Q: What does LDA (VWN) give for Nb5Cr in Cmmm?
A: The DOS within ~0.4 eV of EF is 1.257 states/eV per atom.